Simulation summary

## t-HfO2:Sr (P42/nmc) with 3.12% Sr on the cation sublattice and 1.56% charge-compensating V_O on the O sublattice, ε_xx = ε_yy = +3% referred to the polar phase's (111) plane, this phase's own lowest-energy orientation, one SQS realization, Hf31SrO63
DFT (LDA) results
remark: the same calculation in r2SCAN+rVV10 missed its lab check; the tetragonal cell is distorted, and is tetragonal only on average
energy relative to the polar Pca21 film: 7.3 meV per formula unit

## amorphous HfO2 with 6.7 OH per nm², reaction C3H9OSi* + H* → C3H10OSi at a full inhibitor layer of hexamethyldisilazane (bound by SiMe3(NHSiMe3) + H* → SiC3H9* + SiC3H11N; 2.5 per nm²), 1.19 nm² cell
transition-state theory on optB88-vdW//r²SCAN+rVV10 results
remark: r2SCAN+rVV10 missed its lab check on layers' densities and losses; one patch of a glass that a learned potential made
log10 of the net rate per site in s⁻¹, ignoring competing reactions (150 °C): -7.5
log10 of the net rate per site in s⁻¹, ignoring competing reactions (250 °C): -2.6
log10 of the net rate per site in s⁻¹, ignoring competing reactions (350 °C): 0.7
log10 of the net rate per site in s⁻¹, ignoring competing reactions (450 °C): 3.0

## SiI3CH3 adsorbed on the Si-terminated Mo3Si(110) surface
detailed balance with unit sticking on rev-vdW-DF2 results
remark: this method missed its lab check on binding energies
log10 of the desorption rate constant in s⁻¹ (200 °C): -4.9
log10 of the desorption rate constant in s⁻¹ (300 °C): -1.1
log10 of the desorption rate constant in s⁻¹ (400 °C): 1.6

## gas-phase reaction AlH2(OSiMe3) → AlH2 + OSiMe3
a collision-limit estimate on PBE0-D3(BJ) results
remark: not checked against measurements
log10 of an upper bound on the high-pressure rate constant in s⁻¹ (200 °C): -41.3
log10 of an upper bound on the high-pressure rate constant in s⁻¹ (300 °C): -31.0
log10 of an upper bound on the high-pressure rate constant in s⁻¹ (400 °C): -23.7

## bare TiN(100) surface, C atom (bonded to 3 H and Al) of intact adsorbed AlMe3, θ = 0.86 nm⁻²
PBEsol ΔSCF on r²SCAN+rVV10 geometries results
remark: not checked against measurements; the hole is probably overscreened in this small cell
core-level C 1s binding-energy shift (relative to C bonded to 3 H and Al in gaseous AlMe3, after adding the adsorbate-free surface's work function): -2.35 eV

## fcc Ir(111)/TaN(111)/fcc Ir(111) junction with 11 atomic layers of Ta-terminated rock-salt TaN, stack listed bottom to top, 4:3:4 surface unit cells, maximum strain 0.7%, twist between close-packed rows of successive crystals 30° then 30°, leads twinned
PBEsol + spin-orbit coupling + Landauer transport results
remark: the same calculation in r2SCAN missed its lab check on sharp joins of pure metals; an idealized interface
specific resistance: 1.75 fΩ m²
mean electron reflection probability: 76.2 %
Landauer conductance per area: 0.4356 ×10¹⁵ S/m²

## In-Zn-O in the amorphous phase (In:Zn at. ratio 1:5), Zn atom (neighbours O at 1.91, 1.95 and 2.02 Å; nearest metal Zn at 2.66 Å; 2.32 Å from the defect) at an O vacancy (charge +1; the missing O was bonded to 1 In and 3 Zn; nearest metals Zn at 1.3 Å, Zn at 1.7 Å, Zn at 2.3 Å, In at 2.6 Å and Zn at 3.3 Å)
DFT-r2SCAN results
remark: not checked against measurements; a learned potential made the glass; it may ionize in a larger cell; the isotropic part lacks core polarization; this form is never the stable one in HSE06
isotropic ⁶⁷Zn hyperfine coupling: 11.4 MHz
principal ⁶⁷Zn hyperfine value (smallest in size): 9.7 MHz
principal ⁶⁷Zn hyperfine value (middle in size): 11.2 MHz
principal ⁶⁷Zn hyperfine value (largest in size): 13.2 MHz

## aqueous-phase Ge–H bond breaking by F⁻ attack on a GeH2(GeH3)–H cluster representing germanium, explicit solvation by 3 extra waters, 1 molar etchant, direct channel, not via an adduct
DLPNO-CCSD(T)/CBS//B3LYP-D4 plus ωB97M-V/SMD solvation results
remark: this method missed its lab check; the change with temperature is unreliable; ωB97M-V's barriers for Ge and SiGe are far above those from measured etch rates
log10 of the Eyring rate per bond in s⁻¹ (80 °C, 1 mol/L of etchant): -17.0

## clean strained Ge(001)-(2×1), ε_∥ = −1.5%, reaction AsH3(g) → AsH2* + H* (dissociative adsorption) at the two atoms of one dimer (bare Ge and bare Ge), 2.48 nm² supercell
rev-vdW-DF2//r²SCAN+rVV10 results
remark: not checked against measurements
adsorption energy before reaction (negative if bound): -0.62 eV
reaction energy (from the separated reactants to the product): -1.37 eV

## the gas-phase dissociation B(OH)⁺ → B⁺ + OH
ωB97M-V//ωB97X-D3(BJ) results
remark: not checked against measurements
dissociation energy at 0 K: 5.36 eV

## adlayer of NH2 on the Al-terminated (110) surface of Al3Ti, supercell area of 1.4 nm²
optB88-vdW//rev-vdW-DF2 results
remark: not checked against measurements
mean formation energy per adsorbate (0.7 per nm², against NH3(g) and H2(g)): -1.12 eV
mean formation energy per adsorbate (2.9 per nm², against NH3(g) and H2(g)): -1.07 eV
mean formation energy per adsorbate (4.3 per nm², against NH3(g) and H2(g)): -0.97 eV
mean formation energy per adsorbate (5.7 per nm², against NH3(g) and H2(g)): -0.90 eV

## scission of surface-bound Ru(PF3)5 into surface-bound Ru(PF3)4 and PF3 on Ru(0001) predosed with N to 3.8 atoms/nm², supercell area of 1.59 nm²
harmonic transition-state theory on rev-vdW-DF2 results
remark: this method missed its lab check on clean surfaces' barriers; an adsorbed state may be short-lived; the barrier may be too high, as the path starts above the reactants' lowest state; further bonds break past the saddle
log10 of the backward rate constant in s⁻¹ (300 °C, per site at unit coverages): -14.1

## (H2)_i in low-density a-InGaZnO4 (ρ = 5.24 g cm⁻³), averaged over sites lining the voids
HSE06 + transition-state theory with r²SCAN prefactors results
remark: a learned potential made the glass; not checked against measurements
log10 of the lowest-barrier hop's rate per second (charge 0, from H2 to one H on metal and a hydroxyl, at 100 °C): 4.2
log10 of the lowest-barrier hop's rate per second (charge 0, from H2 to one H on metal and a hydroxyl, at 250 °C): 6.1
log10 of the lowest-barrier hop's rate per second (charge 0, from H2 to one H on metal and a hydroxyl, at 400 °C): 7.1

## Co (No. 194), boron interstitial migration, FM, fastest direction, parallel to the (001) plane, p(B2H6) = p(H2) = 1 bar, dilute limit assumed, compound formation neglected
RPBE + harmonic transition-state theory results
remark: this method missed its lab check on diffusivities; beyond the dilute limit, so only a formal value
log10 of the permeability in atoms/(m s) (400 °C): 17.5
log10 of the permeability in atoms/(m s) (800 °C): 21.6

## cyclic adsorbate cyclo[C(CH2CH3)(O)CHCHCHCH] on a Mo(110) slab
rev-vdW-DF2 results
shortest bond from adsorbate O to surface Mo: 2.10 Å
shortest bond from adsorbate C to surface Mo: 2.15 Å
longest C-C bond length within the adsorbate: 1.54 Å
C-O bond length within the adsorbate: 1.48 Å

## pseudomorphic Pt film on Ta(110)
DFT-PBEsol results
remark: the same calculation in r2SCAN+rVV10 missed its lab check on wetting
energy per atom to add monolayer 1 from the unstrained bulk metal (negative if it wets): -1.21 eV
energy per atom to add monolayer 2 from the unstrained bulk metal: 0.40 eV
energy per atom to add monolayer 3 from the unstrained bulk metal: 0.23 eV
change in surface energy from the first monolayer, against the bulk metal: -2.54 J/m²
energy per atom to bury the first monolayer under the substrate's top layer: 0.61 eV

## B2H6 adsorbed on the α-quartz SiO2 (0001) surface (9.7 geminal silanols nm⁻²), 0.70 intact molecules per nm²
r²SCAN+rVV10 results
shortest nonbonded distance from adsorbate B to surface O: 3.21 Å
largest change in B-H bond length on adsorption: 0.003 Å

## gas-phase dissociative ionization e⁻ + Mg(EtCp)2 → Mg(EtCp)⁺ + EtCp + 2 e⁻
PBE0-D3(BJ)//ωB97X-D3(BJ) results
remark: not checked against measurements
thermochemical threshold energy at 0 K: 9.73 eV

## alpha-Al2O3 (R-3c), Os on Al's site, net spin 3 μB at charge +2 and 2 μB at charge +1
DD-r²SCAN results
mass-weighted displacement ΔQ between the charge states (+2/+1): 0.98 amu^½ Å
largest displacement of an atom between the charge states (+2/+1): 0.09 Å

## first intermediate in the aqueous cleavage of the Si-N bond of SiF2-NH in the ring SiF2NH(SiH2NH)2 (a cluster model of silicon nitride) by acid hydrolysis with H3O⁺, 3 further explicit waters, etchant at 1 mol/L, associative path; at this point: adduct
ωB97M-V/SMD//B3LYP-D4 results
Si-N Wiberg bond order (bond to the leaving group): 0.72
intrinsic atomic orbital charge on the central Si: 1.90 e
intrinsic atomic orbital charge on the leaving N: -1.18 e
Si-O Wiberg bond order (new bond): 0.58

## an isolated pair of neutral Cr and Sb atoms, lowest electronic state found, relative to the separate atoms
scalar-relativistic Hartree-Fock results
remark: not checked against measurements
interaction energy (0.3 Å apart): 7873.3 eV
interaction energy (0.35 Å apart): 5313.4 eV
interaction energy (0.4 Å apart): 3726.5 eV
interaction energy (0.45 Å apart): 2704.1 eV
interaction energy (0.5 Å apart): 1993.3 eV
interaction energy (0.6 Å apart): 1082.3 eV

## C6H6(ads) layer on hex-MoSi2(10-11) (Si-term.), supercell area of 1.78 nm²
rev-vdW-DF2 results
remark: not checked against measurements
mean adsorption energy per adsorbate (negative if bound) (0.6 per nm²): -0.50 eV
mean adsorption energy per adsorbate (negative if bound) (1.1 per nm²): -0.50 eV
mean adsorption energy per adsorbate (negative if bound) (1.7 per nm²): -0.52 eV
mean adsorption energy per adsorbate (negative if bound) (2.2 per nm²): -0.52 eV
mean adsorption energy per adsorbate (negative if bound) (2.8 per nm²): -0.50 eV
mean adsorption energy per adsorbate (negative if bound) (3.4 per nm²): -0.50 eV

## SiH2N(C(CH3)(NCH3))(CH3) adsorbed on Ir(111)
RPBE//rev-vdW-DF2 results
remark: the same calculation in rev-vdW-DF2 missed its lab check
formation energy (against CH4(g), NH3(g), SiH4(g) and H2(g)): 4.35 eV

## gas-phase ion-pair formation e⁻ + ScCl3(SMe2) → ScCl3⁻ + Me2S⁺ + e⁻
ωB97M-V//ωB97X-D3(BJ) results
remark: not checked against measurements
thermochemical threshold energy at 0 K: 7.97 eV